Calculated properties

RPBE//rev-vdW-DF2 predicts that dissociation of adsorbed Al(N(CH3)2) into adsorbed Al and adsorbed N(CH3)2 on Al/Ru-terminated RuAl(110) has an activation barrier relative to the adsorbed reactant of 1.43 eV. hybrid DFT (HSE06) predicts that antimony substituting for nitrogen (Sb_N) in AlN (net spin 1 μB at charge +5 and 0 μB at charge +4, in a metastable form at charge +4) (remark: one charge is never the lowest (negative U); the spin is unsure; an unsure charge correction; such values missed their lab check) has a photoluminescence linewidth at 0 K for recombination of a conduction-band electron with the defect in charge state +5 of 0.41 eV. r2SCAN + harmonic transition-state theory predicts that interstitial boron (B_i) diffusion in W [No. 223] (under 1 bar each of B2H6 and H2, as if the solution stayed dilute and no compound formed) (remark: this method missed its lab check on diffusivities) has a base-10 logarithm of the permeability in atoms per meter per second at 100 °C of -5.8, a base-10 logarithm of the permeability in atoms per meter per second at 400 °C of 9.2 and a base-10 logarithm of the permeability in atoms per meter per second at 800 °C of 16.2. DFT (r2SCAN) gives the nitrogen–indium complex (N_O–In_Sn) in alpha-SnO (charge 0, Cs symmetry, local vibrational mode: the highest of 2) (remark: its lab check passed, but had no case like this) a vibrational frequency in the harmonic approximation of 581 cm^-1 and a harmonic vibrational frequency with the defect's ¹⁴N replaced by ¹⁵N of 566 cm^-1. r2SCAN+rVV10 gives the short-circuited Mo(110)/Pca2_1-Hf0.5Zr0.5O2(001)/Mo(110) heterostructure (8 cation planes thick, ordered alloy, bcc Mo strained to fit the film, abrupt single-domain model, polarization counted from cubic fluorite, with Zn in place of all the outermost cations and 1 O removed for each outermost cation at its top interface, polarized toward the top interface, planes counted from the interface that the polarization points away from) (remark: not checked against measurements; the film became distorted at an interface) a layer-resolved out-of-plane cation–anion polar shift (cation layer 2) of 0.28 Å, a layer-resolved out-of-plane cation–anion polar shift (cation layer 3) of 0.29 Å, a layer-resolved out-of-plane cation–anion polar shift (cation layer 4) of 0.30 Å, a layer-resolved out-of-plane cation–anion polar shift (cation layer 5) of 0.30 Å, a layer-resolved out-of-plane cation–anion polar shift (cation layer 6) of 0.30 Å and a layer-resolved out-of-plane cation–anion polar shift (cation layer 7) of 0.18 Å. DFT (r2SCAN) gives TaN (WC-type), (11-21) twin boundary, C on N site (substituting for N 1.5 Å from the boundary plane, one solute atom per 0.66 nm²) (remark: not checked against measurements) a segregation energy relative to a substitutional site in bulk TaN (negative = favorable segregation) of 0.11 eV. hybrid DFT (HSE06) predicts that the phosphorus–boron complex (P_Si–B_Si) in Si2N2O [No. 36] (charge +1, spin 1/2, about C1 symmetry, nucleus: N with 1 B at 1.66 Å and 2 Si at 1.81 to 1.82 Å, with the most spin) (remark: not fully relaxed) has a p-orbital spin population in the atom's PAW sphere of 0.525 electrons. PBE0-D3(BJ) on r2SCAN+rVV10 geometries predicts that the reaction Si-O + HF → Si-F + H-O of one molecule with one Si-O bond in La2Si2O7 glass (at one 1.66 Å bond picked as typical, with the attacked Si bonded to 4 O, and the leaving O to 2 Si at an angle of 118° to the bond) (remark: not checked against measurements; a learned potential made the glass; other bonds change too; the search is unsure in glasses with a metal) has a relative energy ΔE of the reactant complex (free gas + empty glass = 0) of 0.18 eV. hybrid DFT (HSE06) gives the gallium–carbon complex (Ga_Al–C_Al) in α-Al2O3 (charge 0, spin 1/2, about C1 symmetry, nucleus: O with 4 Al at 1.84 to 1.97 Å, 2.57 Å from the atom with the most spin) (remark: this charge is never the stable one) a ¹⁷O isotropic hyperfine coupling constant of -6.51 MHz, an axial component of the ¹⁷O hyperfine tensor, (A∥ − A_iso)/2 of -2.71 MHz, a ¹⁷O nuclear quadrupole coupling e²Qq/h of 2.61 MHz, a quadrupolar asymmetry parameter ηQ of 0.50, an atomic spin population (Voronoi partitioning) of 0.017 electrons and a s-projected spin magnetization within the atom's PAW sphere of 0.001 electrons. DD-PBE0 on HSE06 geometries predicts that Pd on Hf's site in monoclinic HfO2 [P21/c] (charge +2, spin 1, about C1 symmetry, nucleus: O with 3 Hf at 2.06 to 2.12 Å, 4.68 Å from the atom with the most spin) has a ¹⁷O isotropic hyperfine coupling constant of -6.26 MHz, an axial component of the ¹⁷O hyperfine tensor, (A∥ − A_iso)/2 of -8.20 MHz, a ¹⁷O nuclear quadrupole coupling e²Qq/h of -0.87 MHz and an atomic spin population (Voronoi partitioning) of 0.097 electrons. LAK on r2SCAN geometries predicts that an O atom (bonded to 1 In, 1 Ga and 2 Zn; 2.84 Å from the defect) at an O vacancy holding one H (charge +1; as H on metal; the missing O was bonded to 2 In, 1 Ga and 1 Zn; nearest metals Ga at 1.7 Å, In at 2.2 Å, In at 2.5 Å, Zn at 2.5 Å and Ga at 3.2 Å) in amorphous In-Ga-Zn oxide (In:Ga:Zn = 2:1:3) (remark: such values missed their lab check; a learned potential made the glass; the sign means little, as η is near 1) has a ¹⁷O quadrupole coupling C_Q (eQV_zz/h) of -1.92 MHz. HSE06 on r2SCAN geometries predicts that an O atom (bonded to 2 In and 2 Ga; to 2 In and 1 Ga without the defect; 3.44 Å from the defect) at an O vacancy with one H 3.9 Å away (charge -1; as H on metal; the missing O was bonded to 2 In and 1 Zn; the metals nearest to the vacant site are Ga at 1.1 Å, Zn at 1.8 Å, Zn at 2.0 Å, In at 3.3 Å and Zn at 3.4 Å) in amorphous In-Ga-Zn-O (In:Ga:Zn = 3:1:1) (remark: such values missed their lab check; a learned potential made the glass; it may ionize in a larger cell; metals trap two of the electrons, and in HSE06 such forms are almost never as stable as charge +1) has a ¹⁷O quadrupole coupling C_Q (eQV_zz/h) of 2.57 MHz. LC-ωPBE-D3(BJ)/SMD//B3LYP-D4 with no outer waters gives the aqueous conversion of [Zr(C7H4O3)(H2O)6]²⁺ (square antiprismatic, singlet, ligand bound by 1 carboxyl O and 1 phenolic O) to [Zr(C7H5O3)(OH)(H2O)4]²⁺ (pentagonal bipyramidal, singlet, ligand bound by 1 carboxyl O and 1 phenolic O, protonated at carboxyl O) (balanced by liquid water; ligand, in any protonation state: salicylate) (remark: not checked against measurements) a standard free energy change ΔG° at 25 °C of -7.4 kJ/mol. r2SCAN+rVV10 predicts that the reaction F* + H* → HF(g) (recombinative desorption) at facing atoms of two dimer rows (Ge-F and Ge-H) on otherwise H-covered Si(001)-2×1 (2.36 nm² cell) (remark: its k-points omit Γ, so the gap may be too wide) has a highest occupied orbital energy E_HOMO of the unreacted slab (vacuum level at zero) of -5.55 eV and a slab LUMO energy relative to vacuum before the reaction step of -3.57 eV. ωB97M-V//r2SCAN+rVV10 gives the reaction Al* + 3 F* + Al(CH3)3(g) → Al vacancy + AlF2(CH3)(g) + AlF(CH3)2(g) at a top Al atom (originally bonded to 6 F) on alpha-AlF3 (01-12), 6-fold coordinated site (1.92 nm² cell) (remark: r2SCAN+rVV10 missed its lab check on which materials etch) an energy change of the overall reaction per etched atom of 5.10 eV. DFT (r2SCAN) predicts that the bismuth–arsenic complex (Bi_Ge–As_Ge) in Ge (net spin 1 μB at charge +1 and 0 μB at charge 0) (remark: one charge is never the lowest (negative U); it has rearranged away from the named sites; one vibration describes it poorly; such barriers missed their lab check, and real ones can be far lower) has a classical hole-capture energy barrier from the crossing of the configuration-coordinate curves, initial charge 0 of 0.17 eV. r2SCAN on r2SCAN+rVV10 geometries predicts that one H2 molecule in amorphous GeO2 (at one cell's lowest site, centred 3.01 Å from the nearest atom of the undisturbed glass, closest contact H to O 2.75 Å) (remark: not checked against measurements; a learned potential made the glass) has a ΔE_sol (free gas → dissolved state, negative if exothermic) of -0.07 eV. DFT (r2SCAN) gives the molybdenum–gallium complex (Mo_In–Ga_In) in bixbyite In2O3 [No. 206] (in its lowest form at each charge) (remark: its two charges lie on unlike sites or axes; one charge would lose its carrier to a band; not checked against measurements) a (+2/+1) defect level above the top of the valence band of 1.85 eV, a pressure coefficient of ε(+2/+1) − EV of -11 meV/GPa and a rate of change with pressure of EC − ET for the (+2/+1) level of 45 meV/GPa. ωB97X-D3(BJ) gives the gas-phase reaction Hf(MeCp)2(CH3)2 + cyclo[OSiH2OSiH2OSiH2] → Hf(OSiH2OSiH2OSiH2(cyclo[C(CH3)CHCHCHCH]))(MeCp)(CH3)2 (second reactant: a molecular model of a siloxane ring of three Si; surface modeled: silica) a ΔrS(298 K, 1 bar) of -142.6 J/(mol K) and a ΔZPE_rxn of -5.4 kJ/mol. optB88-vdW//rev-vdW-DF2 predicts that the reaction Si3H8* → SiH3SiH2SiH2* + H* on Si-terminated PtSi(011) (axes b < a < c) precovered with 3.8 CH2CHCH2 per nm² (1.58 nm² cell) (remark: not checked against measurements) has a reaction energy E_rxn, non-interacting separate adsorbates of -0.73 eV. optB88-vdW//rev-vdW-DF2 predicts that the reaction Cu(hfac)(vtms)(g) + 18/5 H2O(g) → Cu(s) + vtms(g) + 14/5 CO2(g) + 11/10 C2H2(g) + 6 HF(g) (hfac: hexafluoroacetylacetonate, vtms: vinyltrimethylsilane, SiC5H12) (remark: this method missed its lab check, putting depositions too far uphill) has an electronic reaction energy ΔEr of 0.65 eV, a Gibbs reaction energy at 200 °C, all gases at 1 bar each of -4.29 eV, a Gibbs reaction energy at 300 °C, all gases at 1 bar each of -5.24 eV and a Gibbs reaction energy at 400 °C, all gases at 1 bar each of -6.18 eV. r2SCAN+rVV10 gives a C atom (in C2H6N; bonded to 3 H and N; one of 2 alike) of the adsorbed product of the step Sn(NMe2)4 → Sn(NMe2)3* + NMe2* on bare wurtzite ZnO(10-10) (coverage 0.75 per nm²) (remark: the product may have lower forms) a smallest bond length d(C–H) of 1.09 Å, a longest C–H bond of 1.10 Å, a d_C-N of 1.47 Å and a height above the topmost non-hydrogen atom of the adsorbate-free surface of 2.3 Å. r2SCAN on HSE06 geometries predicts that the titanium–silicon complex (Ti_Si–Si_N) in β-Si3N4 [No. 176] (charge +3, spin 1, on the N site with 3 Si at a mean 1.74 Å, about Cs symmetry, nucleus: Si with 4 N at 1.67 to 1.88 Å and 1 Si at 2.50 Å, 2.95 Å from the atom with the most spin) has an atomic spin population (Voronoi partitioning) of 0.003 electrons. DFT (r2SCAN) predicts that the oxygen–indium complex (O_N–In_Ga) in GaN (charge +1) (remark: such values missed their lab check) has an initial-state N 1s core-level binding-energy shift relative to the perfect crystal, averaged over 3 atoms 2.6 Å from the defect center of 0.35 eV, an initial-state chemical shift of the nitrogen 1s binding energy for one atom 3.0 Å from the centre of the defect, referenced to the perfect lattice of 0.60 eV, an initial-state N 1s core-level binding-energy shift relative to the perfect crystal, averaged over 4 atoms 3.3 Å from the defect center of 0.53 eV, an initial-state N 1s core-level binding-energy shift relative to the perfect crystal, averaged over 2 atoms 3.8 Å from the defect center of 0.47 eV and an initial-state N 1s core-level binding-energy shift relative to the perfect crystal, averaged over 2 atoms 4.0 Å from the defect center of 0.43 eV. G0W0@ωB97X-D3(BJ)//ωB97X-D3(BJ) gives gaseous RuO2I2 (name: diiododioxoruthenium) (remark: not checked against measurements) a binding energy of occupied level 13, counted from the highest, with levels of like energy grouped of 21.4 eV, a binding energy of occupied level 14, counted from the highest, with levels of like energy grouped of 21.8 eV, a binding energy of occupied level 15, counted from the highest, with levels of like energy grouped of 29.1 eV and a binding energy of occupied level 16, counted from the highest, with levels of like energy grouped of 30.0 eV. PBEsol on r2SCAN+rVV10 geometries predicts that a substrate-free Hf0.5Zr0.5O2 film 6 cation layers thick, cut parallel to the (111) plane of the monoclinic P21/c crystal (Hf and Zr in alternate planes, bare, doped with 2 N for O and 1 O vacancy per 49 Å² cell, dopants in the middle layers) (remark: not checked against measurements) has an E_sol (NH3 in, H2O out) of 2.949 eV per N and an absolute change in vacuum-level offset upon doping of 0.00 eV. PBEsol on r2SCAN+rVV10 geometries gives a shorted capacitor of polar (Pca21) HfO2 (111) between Ru(0001) electrodes (6 cation planes thick, hcp Ru strained to fit the film, abrupt single-domain model, polarization counted from cubic fluorite, with 1/2 O removed and 1/2 N added for each outermost cation at its top interface, at the top electrode) (remark: the same calculation in r2SCAN+rVV10 missed its lab check; includes any change in the interface's bonding) a change in electron Schottky barrier height on polarization reversal (P away from minus toward the electrode) of 0.10 eV. DFT (r2SCAN) predicts that an O atom (bonded to 4 Zn; 3.46 Å from the defect) at an O vacancy (charge +2; the missing O was bonded to 3 Zn; nearest metals Zn at 2.1 Å, Zn at 2.7 Å, Zn at 2.7 Å, Ga at 3.2 Å and Zn at 3.3 Å) in Ga-Zn-O in the amorphous phase (Ga:Zn at. ratio 1:2) (remark: such values missed their lab check; a learned potential made the glass; includes a lasting rearrangement of the glass) has a ¹⁷O quadrupole coupling C_Q (eQV_zz/h) of 5.83 MHz and a ηQ of 0.39. r2SCAN on HSE06 geometries gives Mg on C's site next to interstitial H in C [Fd-3m] (charge +1, spin 1, about C3v symmetry, nucleus: Mg with 1 H at 1.58 Å and 10 C at 1.82 to 2.59 Å, part of the defect, 1.82 Å from the atom with the most spin) a ²⁵Mg nuclear quadrupole coupling constant of 16.9 MHz and an atomic spin population (Voronoi partitioning) of 0.096 electrons. rev-vdW-DF2 predicts that CoCp2 adsorbed on Co/Si-terminated CoSi(100) precovered with 1.9 (Cp) per nm² (1.56 nm² cell) has a Bader charge on the adsorbate (net) of 0.22 e, a ΔWF on adsorption of -0.80 eV and a highest unscaled harmonic adsorbate frequency ω_max of 3154 cm^-1. HSE06 ΔSCF on r2SCAN geometries predicts that gold substituting for indium (Au_In) in InP (charge -2, atom: In with 4 P at 2.52 to 2.58 Å, 4.1 Å from the defect) (remark: such values missed their lab check, which had only other elements; one k-point can split like atoms by about 0.3 eV) has a ΔEB(In 3d) relative to the perfect crystal of -0.62 eV. rev-vdW-DF2 predicts that SiH3N(CH3)2 adsorbed on Si-terminated tetragonal WSi2(112) precovered with 18.5 W per nm² (1.24 nm² cell) (remark: this method missed its lab check on clean surfaces; a pose with a barely broken bond is lower; an adsorbed state may be short-lived; it may split as it lands; the layer is metastable; it binds differently on the clean surface) has a change in E_ads with respect to the pristine surface (positive = less strongly bound) of -2.61 eV.